- amorphous In-Ga-Zn oxide (In:Ga:Zn = 10:1:1), O atom (bonded to 4 In; 3.32 Å from the defect) at interstitial H (charge -1; as H on metal; nearest metals In at 1.7 Å, In at 2.2 Å, Zn at 2.3 Å, Zn at 3.4 Å and In at 3.5 Å): r²SCAN (remark: not checked against measurements; a learned potential made the glass; usually not the lowest form at this charge; includes a lasting rearrangement of the glass; without the cell's charged background, about 0.2 eV higher per unit of positive charge; with the core hole its sign may differ) O 1s binding energy shift without final-state effects, relative to the O average in the defect-free film 0.21 eV, O 1s BE shift (initial state only, same atom, defective minus pristine) 0.03 eV
- amorphous In-Ga-Zn oxide (In:Ga:Zn = 2:1:3), O atom (bonded to 1 Ga and 3 Zn; 3.96 Å from the defect) at an O vacancy (charge +2; the missing O was bonded to 1 In and 2 Zn; nearest metals Zn at 2.2 Å, Zn at 2.3 Å, In at 2.4 Å, Zn at 3.1 Å and In at 3.1 Å): r²SCAN (remark: not checked against measurements; a learned potential made the glass; without the cell's charged background, about 0.2 eV higher per unit of positive charge; with the core hole its sign may differ) O 1s binding energy shift without final-state effects, relative to the O average in the defect-free film -0.02 eV, O 1s BE shift (initial state only, same atom, defective minus pristine) -0.07 eV
- amorphous In-Ga-Zn-O (In:Ga:Zn = 3:1:2), O atom (bonded to 3 In; 2.84 Å from the defect) at an O vacancy holding one H (charge +1; as H on metal; the missing O was bonded to 2 In, 1 Ga and 1 Zn; nearest metals Zn at 1.8 Å, In at 2.0 Å, In at 2.1 Å, Ga at 2.8 Å and Ga at 3.5 Å): r²SCAN (remark: not checked against measurements; a learned potential made the glass; without the cell's charged background, about 0.2 eV higher per unit of positive charge; with the core hole its sign may differ) O 1s binding energy shift without final-state effects, relative to the O average in the defect-free film -0.41 eV, O 1s BE shift (initial state only, same atom, defective minus pristine) 0.04 eV
- In-Zn-O in the amorphous phase (In:Zn at. ratio 1:1), O atom (bonded to 3 In; 3.77 Å from the defect) at an O vacancy (charge 0; the missing O was bonded to 4 In; nearest metals In at 1.7 Å, In at 2.2 Å, In at 2.3 Å, In at 2.6 Å and Zn at 3.1 Å): r²SCAN (remark: not checked against measurements; a learned potential made the glass; includes a lasting rearrangement of the glass; with the core hole its sign may differ) O 1s binding energy shift without final-state effects, relative to the O average in the defect-free film -0.19 eV, O 1s BE shift (initial state only, same atom, defective minus pristine) -0.14 eV
- amorphous InGaZnO4 of low density (5.53 g/cm³), O atom (bonded to 3 In and 1 Ga; 3.64 Å from the defect) at interstitial H (charge +1; as a hydroxyl; nearest metals Ga at 2.3 Å, In at 2.8 Å, In at 2.9 Å, In at 3.2 Å and In at 3.3 Å): r²SCAN (remark: not checked against measurements; a learned potential made the glass; without the cell's charged background, about 0.2 eV higher per unit of positive charge; with the core hole its sign may differ) O 1s binding energy shift without final-state effects, relative to the O average in the defect-free film -0.02 eV, O 1s BE shift (initial state only, same atom, defective minus pristine) 0.04 eV
- In-Ga-O in the amorphous phase (In:Ga at. ratio 1:2), O atom (bonded to 1 In and 3 Ga; 3.25 Å from the defect) at interstitial H (charge +1; as a hydroxyl; nearest metals Ga at 2.3 Å, In at 2.5 Å, In at 2.5 Å, Ga at 2.7 Å and Ga at 2.9 Å): r²SCAN (remark: not checked against measurements; a learned potential made the glass; without the cell's charged background, about 0.2 eV higher per unit of positive charge; with the core hole its sign may differ) O 1s binding energy shift without final-state effects, relative to the O average in the defect-free film -0.06 eV, O 1s BE shift (initial state only, same atom, defective minus pristine) 0.29 eV
- amorphous Ga-Zn oxide (Ga:Zn = 1:1), O atom (bonded to 2 Ga and 2 Zn; to 2 Ga and 1 Zn without the defect; 3.89 Å from the defect) at interstitial H (charge -1; as H on metal; nearest metals Ga at 1.6 Å, Ga at 2.2 Å, Ga at 3.0 Å, Zn at 3.1 Å and Zn at 3.3 Å): r²SCAN (remark: not checked against measurements; a learned potential made the glass; usually not the lowest form at this charge; without the cell's charged background, about 0.2 eV higher per unit of positive charge; with the core hole its sign may differ) O 1s binding energy shift without final-state effects, relative to the O average in the defect-free film 0.21 eV, O 1s BE shift (initial state only, same atom, defective minus pristine) -0.34 eV
- amorphous In-Ga-Zn-O (In:Ga:Zn = 5:1:3), O atom (bonded to 3 In; to 2 In and 1 Ga without the defect; 2.79 Å from the defect) at an O vacancy holding one H (charge -1; as H on metal; the missing O was bonded to 3 In and 1 Zn; nearest metals In at 1.7 Å, Zn at 2.1 Å, In at 2.5 Å, In at 2.6 Å and In at 3.4 Å): r²SCAN (remark: not checked against measurements; a learned potential made the glass; it may ionize in a larger cell; metals trap two of the electrons, and in HSE06 such forms are almost never as stable as charge +1; without the cell's charged background, about 0.2 eV higher per unit of positive charge; with the core hole its sign may differ) O 1s binding energy shift without final-state effects, relative to the O average in the defect-free film -0.41 eV, O 1s BE shift (initial state only, same atom, defective minus pristine) -0.25 eV
- amorphous In-Ga-Zn-O (In:Ga:Zn = 2:1:1), O atom (bonded to 1 In, 1 Ga and 1 Zn; 2.98 Å from the defect) at an O vacancy holding one H (charge -1; as H on metal; the missing O was bonded to 2 In and 2 Zn; nearest metals Zn at 1.5 Å, In at 2.1 Å, In at 2.2 Å, Zn at 2.4 Å and In at 3.4 Å): r²SCAN (remark: not checked against measurements; a learned potential made the glass; it may ionize in a larger cell; metals trap two of the electrons, and in HSE06 such forms are almost never as stable as charge +1; without the cell's charged background, about 0.2 eV higher per unit of positive charge; with the core hole its sign may differ) O 1s binding energy shift without final-state effects, relative to the O average in the defect-free film -0.28 eV, O 1s BE shift (initial state only, same atom, defective minus pristine) 0.11 eV
- amorphous In-Ga-Zn-O (In:Ga:Zn = 1:3:6), O atom (bonded to 4 Zn; 2.73 Å from the defect) at interstitial H (charge -1; as H on metal; nearest metals Zn at 1.6 Å, Zn at 1.7 Å, Zn at 2.7 Å, Zn at 3.0 Å and Zn at 3.0 Å): r²SCAN (remark: not checked against measurements; a learned potential made the glass; usually not the lowest form at this charge; without the cell's charged background, about 0.2 eV higher per unit of positive charge; with the core hole its sign may differ) O 1s binding energy shift without final-state effects, relative to the O average in the defect-free film 0.05 eV, O 1s BE shift (initial state only, same atom, defective minus pristine) -0.45 eV
- In-Zn-O in the amorphous phase (In:Zn at. ratio 2:1), O atom (bonded to 3 In and 1 Zn; 2.99 Å from the defect) at interstitial H (charge +1; as a hydroxyl; nearest metals Zn at 2.3 Å, In at 2.6 Å, In at 2.7 Å, In at 2.8 Å and In at 2.8 Å): r²SCAN (remark: not checked against measurements; a learned potential made the glass; without the cell's charged background, about 0.2 eV higher per unit of positive charge; with the core hole its sign may differ) O 1s binding energy shift without final-state effects, relative to the O average in the defect-free film 0.11 eV, O 1s BE shift (initial state only, same atom, defective minus pristine) 0.15 eV
- amorphous In-Zn oxide (In:Zn = 1:3), O atom (neighbours Zn at 1.95 Å (which has 5 O), Zn at 1.96 Å (4 O), Zn at 1.97 Å (5 O), Zn at 1.97 Å (4 O)), defect-free, quenched sample 2: r²SCAN (remark: not checked against measurements; a learned potential made the glass) O 1s binding energy shift without final-state effects, relative to the O average in the defect-free film -0.01 eV
- amorphous Ga2O3, O atom (bonded to 3 Ga; 3.48 Å from the defect) at an O vacancy holding two H (charge 0; as two H on metals; the missing O was bonded to 3 Ga; nearest metals Ga at 1.8 Å, Ga at 1.8 Å, Ga at 2.5 Å, Ga at 3.1 Å and Ga at 3.5 Å): r²SCAN (remark: not checked against measurements; a learned potential made the glass; with the core hole its sign may differ) O 1s binding energy shift without final-state effects, relative to the O average in the defect-free film 0.36 eV, O 1s BE shift (initial state only, same atom, defective minus pristine) 0.07 eV
- amorphous In-Ga-Zn-O (In:Ga:Zn = 2:2:1), O atom (neighbours Zn at 1.89 Å (which has 4 O), In at 2.05 Å (6 O), In at 2.12 Å (6 O)), quenched sample no. 3, free of defects: r²SCAN (remark: not checked against measurements; a learned potential made the glass) O 1s binding energy shift without final-state effects, relative to the O average in the defect-free film -0.82 eV
- amorphous In-Ga-Zn-O (In:Ga:Zn = 4:2:3), O atom (neighbours Ga at 1.82 Å (which has 4 O), Zn at 1.95 Å (4 O), In at 2.23 Å (5 O)), quenched sample no. 2, free of defects: r²SCAN (remark: not checked against measurements; a learned potential made the glass) O 1s binding energy shift without final-state effects, relative to the O average in the defect-free film -0.07 eV
- amorphous In-Ga-Zn-O (In:Ga:Zn = 5:1:6), O atom (bonded to 2 In and 2 Zn; 3.01 Å from the defect) at interstitial H (charge -1; as a hydroxyl; nearest metals In at 2.2 Å, Zn at 2.4 Å, Zn at 2.5 Å, In at 2.5 Å and In at 2.9 Å): r²SCAN (remark: not checked against measurements; a learned potential made the glass; metals trap two of the electrons, and in HSE06 such forms are almost never as stable as charge +1; includes a lasting rearrangement of the glass; without the cell's charged background, about 0.2 eV higher per unit of positive charge; with the core hole its sign may differ) O 1s binding energy shift without final-state effects, relative to the O average in the defect-free film -0.08 eV, O 1s BE shift (initial state only, same atom, defective minus pristine) 0.18 eV